Computed values

crystal	symmetry	method	heat of formation [eV atom⁻¹]	experiment
Al2Ge2O7	C2/m	HSE06	-2.26	-
wurtzite TeZn	P63mc	r2SCAN	-0.56	TeZn (F-43m): formation enthalpy = -28.1 kcal/mol (298 K)
BeF4Mg	Cmcm	r2SCAN	-3.63	-
K2Na3TlO4	Pmc21	r2SCAN	-1.31	-
Tl2IBr	Pmma	r2SCAN+rVV10	-0.82	-
H3ScTi	R3m	r2SCAN	-0.55	-
CsO2PS	P-1	r2SCAN+rVV10	-1.94	-
LiGe	I41/amd	r2SCAN	-0.19	-
CoKO2	P4/nmm	r2SCAN+U	-1.44	-
OsIr4PtBe4	P4/mmm	r2SCAN	-0.53	-
Cs3PO2S2	Pnma	r2SCAN+rVV10	-1.83	-
Cu7Ga11S20	P222	HSE06+D3	-0.71	-
F4MgPd	I4/mcm	r2SCAN	-2.48	-
SbV	Cmcm	r2SCAN	-0.28	-
cristobalite-type BAsO4	I-4	PBEsol	-1.75	-
AsCaGa2H2	P1	r2SCAN	-0.46	-
ClF3Ge2	P-3m1	r2SCAN+rVV10	-1.85	-
AgCdInLu	F-43m	r2SCAN	-0.27	-
PdAu2Al6	Immm	r2SCAN	-0.54	-
PtSeSn	R3	r2SCAN	-0.64	-
CaCo4Cu3O12	Im-3	r2SCAN+U	-1.21	-
K2MgSnTe4	I-42m	r2SCAN+rVV10	-0.91	-
ClOSc	Pmmn	rev-vdW-DF2	-3.16	formation enthalpy = -957.3 kJ/mol, or -3.307 eV/atom (298 K)
Cl6MgO4Tb4	P-3m1	r2SCAN	-3.20	-